DFT results

Q: What does r2SCAN+U give for WO2F (C2/c, no. 15)?
A: The mean free path at which the normalized cumulative κph reaches 0.5 at 300 K in r²SCAN+U BTE calculations is 11.4 nm, the relative weight of four-phonon processes in the scattering of heat-conducting phonons at 300 K (r2SCAN+U Boltzmann transport) is 13.5 % and the gain in phonon thermal conductivity at 300 K with a single isotope per element (r2SCAN with a Hubbard U) is 0.2 %.

Task: estimate the r2SCAN+U result for Y5Mo2O12 (C2, no. 5).
Answer: mean free path at which the normalized cumulative κph reaches 0.5 at 300 K in r²SCAN+U BTE calculations 10.6 nm and relative weight of four-phonon processes in the scattering of heat-conducting phonons at 300 K (r2SCAN+U Boltzmann transport) 8.0 %

Task: estimate the r2SCAN+U result for NiTi2O5 (Cmcm, no. 63).
Answer: mean free path at which the normalized cumulative κph reaches 0.5 at 300 K in r²SCAN+U BTE calculations 56.6 nm and relative weight of four-phonon processes in the scattering of heat-conducting phonons at 300 K (r2SCAN+U Boltzmann transport) 6.9 %

Q: What does r2SCAN+U give for Na2PbNiO4 (P2/m, no. 10)?
A: The mean free path at which the normalized cumulative κph reaches 0.5 at 300 K in r²SCAN+U BTE calculations is 20.6 nm and the relative weight of four-phonon processes in the scattering of heat-conducting phonons at 300 K (r2SCAN+U Boltzmann transport) is 6.0 %.

Q: What does r2SCAN+U give for MgNiO2 (Imma, no. 74)?
A: The mean free path at which the normalized cumulative κph reaches 0.5 at 300 K in r²SCAN+U BTE calculations is 476.4 nm and the relative weight of four-phonon processes in the scattering of heat-conducting phonons at 300 K (r2SCAN+U Boltzmann transport) is 4.3 %.

Task: estimate the r2SCAN+U result for SrW2O6 (C2/m, no. 12).
Answer: mean free path at which the normalized cumulative κph reaches 0.5 at 300 K in r²SCAN+U BTE calculations 22.4 nm and relative weight of four-phonon processes in the scattering of heat-conducting phonons at 300 K (r2SCAN+U Boltzmann transport) 6.2 %

Task: estimate the r2SCAN+U result for TaVO4 (I4_1md, no. 109).
Answer: mean free path at which the normalized cumulative κph reaches 0.5 at 300 K in r²SCAN+U BTE calculations 57.0 nm, relative weight of four-phonon processes in the scattering of heat-conducting phonons at 300 K (r2SCAN+U Boltzmann transport) 5.8 % and gain in phonon thermal conductivity at 300 K with a single isotope per element (r2SCAN with a Hubbard U) 0 %

Task: estimate the r2SCAN+U result for Ni4VO4(PO4)F2 (P21/c).
Answer: mean free path at which the normalized cumulative κph reaches 0.5 at 300 K in r²SCAN+U BTE calculations 29.4 nm and relative weight of four-phonon processes in the scattering of heat-conducting phonons at 300 K (r2SCAN+U Boltzmann transport) 8.9 %

Q: What does r2SCAN+U give for GeVO4 (I4_1md, no. 109)?
A: The mean free path at which the normalized cumulative κph reaches 0.5 at 300 K in r²SCAN+U BTE calculations is 48.5 nm, the relative weight of four-phonon processes in the scattering of heat-conducting phonons at 300 K (r2SCAN+U Boltzmann transport) is 3.9 % and the gain in phonon thermal conductivity at 300 K with a single isotope per element (r2SCAN with a Hubbard U) is 1.3 %.

Task: estimate the r2SCAN+U result for LaMoO4 (C2/c).
Answer: mean free path at which the normalized cumulative κph reaches 0.5 at 300 K in r²SCAN+U BTE calculations 15.1 nm and relative weight of four-phonon processes in the scattering of heat-conducting phonons at 300 K (r2SCAN+U Boltzmann transport) 8.4 %

Q: What does r2SCAN+U give for NaCoO2 (Pna2_1, no. 33)?
A: The mean free path at which the normalized cumulative κph reaches 0.5 at 300 K in r²SCAN+U BTE calculations is 15.4 nm and the relative weight of four-phonon processes in the scattering of heat-conducting phonons at 300 K (r2SCAN+U Boltzmann transport) is 16.0 %.

Q: What does r2SCAN+U give for Rb6MnInO6 (P-1, no. 2)?
A: The mean free path at which the normalized cumulative κph reaches 0.5 at 300 K in r²SCAN+U BTE calculations is 7.3 nm and the relative weight of four-phonon processes in the scattering of heat-conducting phonons at 300 K (r2SCAN+U Boltzmann transport) is 16.2 %.

Task: estimate the r2SCAN+U result for InMoO4 (Cmmm, no. 65).
Answer: mean free path at which the normalized cumulative κph reaches 0.5 at 300 K in r²SCAN+U BTE calculations 20.4 nm and relative weight of four-phonon processes in the scattering of heat-conducting phonons at 300 K (r2SCAN+U Boltzmann transport) 9.1 %

Q: What does r2SCAN+U give for Sr2AgCu2V3O12 (C2/c, no. 15)?
A: The mean free path at which the normalized cumulative κph reaches 0.5 at 300 K in r²SCAN+U BTE calculations is 8.9 nm and the relative weight of four-phonon processes in the scattering of heat-conducting phonons at 300 K (r2SCAN+U Boltzmann transport) is 11.9 %.

Q: What does r2SCAN+U give for Mg4VO5 (I4/m, no. 87)?
A: The mean free path at which the normalized cumulative κph reaches 0.5 at 300 K in r²SCAN+U BTE calculations is 71.1 nm and the relative weight of four-phonon processes in the scattering of heat-conducting phonons at 300 K (r2SCAN+U Boltzmann transport) is 6.2 %.

Q: What does r2SCAN+U give for Lu3CuO6 (P-1, no. 2)?
A: The mean free path at which the normalized cumulative κph reaches 0.5 at 300 K in r²SCAN+U BTE calculations is 102.3 nm, the r2SCAN+U BTE mean phonon thermal conductivity at 300 K neglecting phonon-isotope scattering is 7.67 W/(m·K) and the relative weight of four-phonon processes in the scattering of heat-conducting phonons at 300 K (r2SCAN+U Boltzmann transport) is 6.0 %.